Calculated properties

Within r²SCAN, Ti₃V₂Al₃ (Immm, No. 71) is found to have a modulus of rigidity of 51.0 GPa, a Young's modulus of 134 GPa, a negative ratio of transverse to axial strain of 0.31, a density ρ of 4.35 g/cm³, a B of 118 GPa and a universal anisotropic index of 7.7.